Calculated properties

- hydrogen-free a-SiOC containing 9 at.% carbon (Si42C10O64 cell), reaction Si-O + H2 → Si-H + H-O of one molecule with one Si-O bond, site selected as typical, Si–O distance 1.61 Å, first shell of 4 O for the attacked Si and 2 Si for the leaving O, Si–O–Si = 121°: r2SCAN+rVV10 (remark: barely checked against measurements; the glass is a bond-switching model; probably about 0.2 eV too low, to judge by coupled cluster on molecules; the attacked bond doesn't fully break) TS energy (relative to the isolated molecule and bare glass) 2.23 eV, activation energy relative to the molecule's lowest-energy state next to the bond 2.36 eV
- tungsten disilicide (space group I4/mmm), random vacancies on the Si sublattice, c = 5.8/100 per lattice site, or 9% relative to Si sites only: PBEsol density of states at the Fermi level 0.40 states/(eV atom)
- parallel-stacked bilayer H-MoTe2 (AbA BcB), P = 2 GPa along the layer normal, ABC notation starting at the bottom, uppercase for anion sites: HSE06 on r2SCAN+rVV10 geometries (remark: not checked against measurements) VB edge position at Γ relative to E_vac on the upper side -5.050 eV, VBM weight on layer 1 from the bottom 47 %, VBM weight on layer 2 from the bottom 53 %, CB edge position (K point) vs. top vacuum level -3.802 eV, CBM weight on layer 1 from the bottom 100 %, CBM weight on layer 2 from the bottom 0.00 %
- alpha-silicon nitride, palladium substituting for silicon (PdSi), substitutional on Wyckoff site 6c, surrounded by 4 nitrogen atoms at a mean 1.74 Å, atoms taken from and returned to the pure elements: HSE06 (remark: a hybrid suits this metal reservoir poorly; not checked against measurements) formation energy ΔE_f with the Fermi level at the center of the bandgap 7.48 eV, favoured charge state with the Fermi energy at the middle of the band gap -1 e, formation energy in the +1 charge state with the Fermi level at the valence band maximum 7.86 eV, formation energy in the 0 charge state with the Fermi level at the valence band maximum 8.67 eV, formation energy in the -1 charge state with the Fermi level at the valence band maximum 10.55 eV, formation energy in the -2 charge state with the Fermi level at the valence band maximum 13.79 eV